hcp copper by r2SCAN -> density of states N(E) averaged over approximately E_F ± 0.2 eV 0.309 states/eV per atom, mean Fermi speed 10.44 10⁵ m/s, Voigt–Reuss–Hill shear modulus 53.59 GPa, VRH-averaged elastic modulus E 144.7 GPa, C11 235.8 GPa, C12 141.7 GPa [lab value: Cu (fcc, Fm-3m): shear modulus 44.1 GPa (polycrystal, annealed bar), Young's modulus 125 GPa]
Au₅Cu₃ (I4mm, No. 107) by r2SCAN+SOC -> density of states N(E) averaged over approximately E_F ± 0.2 eV 0.272 states/eV per atom
Y4SnWS2 (P2/m) by HSE06 -> density of states N(E) averaged over approximately E_F ± 0.2 eV 0.405 states/eV per atom, Voigt–Reuss–Hill shear modulus 40.29 GPa, VRH-averaged elastic modulus E 103.7 GPa, Voigt-Reuss-Hill Poisson ratio ν_VRH 0.286, longitudinal sound speed in the polycrystalline material 4.596 km/s, transverse sound velocity v_t of the polycrystalline aggregate 2.515 km/s
Mn3Al2Si (Cmmm) by LDA -> density of states N(E) averaged over approximately E_F ± 0.2 eV 0.632 states/eV per atom, spin polarization around the Fermi energy -31.05 %, largest on-site spin moment 2.086 μ_B